Computed values

a-InGaZnO4 cooled at a rate of 3 × 10¹² K/s, O atom (bonded to 3 In and 1 Ga; 3.90 Å from the defect) at an O vacancy holding one H (charge +1; as H on metal; the missing O was bonded to 3 In; nearest metals In at 1.9 Å, In at 2.2 Å, In at 2.3 Å, Ga at 2.9 Å and Ga at 3.5 Å)
functional: DFT (r2SCAN)
remark: not checked against measurements; a learned potential made the glass; without the cell's charged background, about 0.2 eV higher per unit of positive charge; with the core hole its sign may differ
ΔEB(O 1s, initial state) with respect to the pristine-film O average: 0.46 eV
O 1s binding energy shift in the initial-state approximation, relative to the same atom without the defect: -0.06 eV